{"compound": "PuNbO6", "space_group": "R-3", "method": "r2SCAN+U", "magnitude of the O quadrupole coupling constant [MHz]": 3.41, "highest-frequency O NQR line [MHz]": 1.02}
{"compound": "Zr5TiN6", "space_group": "C2/m", "method": "DFT-r2SCAN", "elastic modulus c11 [GPa]": 461, "elastic modulus c12 [GPa]": 148, "elastic modulus c13 [GPa]": 180, "elastic modulus c22 [GPa]": 461, "elastic modulus c23 [GPa]": 177, "elastic modulus c33 [GPa]": 433}
{"compound": "C17H22O5S", "space_group": "P1", "method": "r2SCAN + spin-orbit coupling", "Eg (r2SCAN+SOC) [eV]": 3.57}
{"compound": "Pd2Pt8In", "space_group": "C2/m", "method": "DFT-r2SCAN", "optical dielectric constant (real part, 633 nm)": -18, "ε2 at 633 nm": 24}
{"compound": "C2H6ClCuN7", "space_group": "P21/c", "method": "r2SCAN+rVV10", "formation energy relative to the convex hull [meV atom⁻¹]": 399, "cohesive energy of the solid [eV/atom]": 3.96, "theoretical density [g cm⁻³]": 2.15}
{"compound": "BaCuSi2O6", "space_group": "I41/acd", "method": "r2SCAN+U", "net magnetic moment μ [Bohr magnetons per atom]": 0.00}
{"compound": "SrCu4TiO(PO4)4", "space_group": "P4212", "method": "r2SCAN+U", "occupation n_3d per Cu atom": 9.2, "normalized first moment of the occupied Cu 3d projected density of states about the VBM [eV]": -3.16, "occupation n_3d per Ti atom": 2.0, "normalized first moment of the occupied Ti 3d projected density of states about the VBM [eV]": -3.04, "occupation n_3p per P atom": 1.0, "normalized first moment of the occupied P 3p projected density of states about the VBM [eV]": -5.34}
{"compound": "Ca3CuSn3", "space_group": "C2/m", "method": "DFT-r2SCAN", "avg. Bader charge (Ca) [e]": 1.37, "avg. Bader charge (Cu) [e]": -0.53, "avg. Bader charge (Sn) [e]": -1.19}
{"compound": "SrRuRhAs2", "space_group": "I-4m2", "method": "DFT-r2SCAN", "bulk modulus K [GPa]": 88}
{"compound": "CaPb", "space_group": "P4/mmm", "method": "DFT-r2SCAN", "DOS(EF) (with SOC) [per eV per atom]": 0.32}
{"compound": "Ti3NbPt12", "space_group": "P4/mmm", "method": "DFT-r2SCAN", "resistivity–mean free path product along the worst axis [×10⁻¹⁶ Ω m²]": 38.3}
{"compound": "La5Si2As2", "space_group": "Cmce", "method": "r2SCAN+rVV10", "K [GPa]": 66.4}
{"compound": "KRhF6", "space_group": "R-3", "method": "r2SCAN shifted to the HSE06 gap", "ordinary refractive index at 589 nm": 2.94, "refractive index nc at 589 nm": 2.73}
{"compound": "U3O8(OH)2", "space_group": "P-1", "method": "r2SCAN shifted to the HSE06 gap + spin-orbit coupling", "energy at which direct absorption first reaches 1 per micrometre [eV]": 3.79, "calculated absorption onset energy minus bandgap [eV]": 0.12, "energy at which direct absorption first reaches 10 per micrometre [eV]": 4.18, "linear absorption coefficient (direct transitions, 589 nm) [per μm]": 0.00, "ideal solar cell efficiency for a 0.5 μm thick absorber with direct absorption only [%]": 0.3}
{"compound": "Cu2Cr3HfS8", "space_group": "Pmna", "method": "DFT-r2SCAN", "avg. Bader charge (Cu) [e]": 0.64, "avg. Bader charge (Cr) [e]": 1.40, "avg. Bader charge (Hf) [e]": 2.23, "avg. Bader charge (S) [e]": -0.96}
{"compound": "Y3Ga2Ge3", "space_group": "I4cm", "method": "DFT-r2SCAN", "V/N [Å³/atom]": 21.1}
{"compound": "SrScSb", "space_group": "P4/nmm", "method": "r2SCAN+rVV10", "net magnetic moment μ [Bohr magnetons per atom]": 0.58}
{"compound": "CuCo2O4", "space_group": "Imma", "method": "DFT-HSE06", "calculated minimum vertical gap between the valence and conduction bands [eV]": 1.06, "measured": "CuCo2O4 (spinel, Fd-3m): optical gap 1.38 eV (powder, direct transition, 32 nm crystallites, diffuse reflectance)"}
{"compound": "CuSe", "space_group": "Cmcm", "method": "DFT-r2SCAN", "450 nm reflectance [%]": 23, "550 nm reflectance [%]": 34, "633 nm reflectance [%]": 26, "650 nm reflectance [%]": 25}
{"compound": "Fe9Ti3O16", "space_group": "Pnnm", "method": "r2SCAN+U", "calculated minimum vertical gap between the valence and conduction bands [eV]": 1.03}
{"compound": "Nb3NiAl3Si2", "space_group": "P-62m", "method": "DFT-r2SCAN", "silicon electric field gradient (Vzz) [×10²¹ V/m²]": -1.39, "asymmetry parameter of the electric field gradient at Si": 0.00}
{"compound": "Ca2HfO4", "space_group": "Pbam", "method": "DFT-r2SCAN", "elastic modulus c44 [GPa]": 91.6, "elastic modulus c55 [GPa]": 51.2, "elastic modulus c66 [GPa]": 81.5}
{"compound": "CaLa2MgIr", "space_group": "P4/mmm", "method": "DFT-r2SCAN", "450 nm reflectance [%]": 46, "550 nm reflectance [%]": 57, "633 nm reflectance [%]": 54, "650 nm reflectance [%]": 54}
{"compound": "Ni5Te", "space_group": "C2/m", "method": "DFT-r2SCAN", "V/N [Å³/atom]": 11.9}